Simulation summary

crystal	case	method	near-Fermi-level density of states (DOS, window half-width ≈ 0.2 eV) [states/eV per atom]
beta-AgMgSb	(100) surface, 6.7 Å film	DFT-PBE	0.167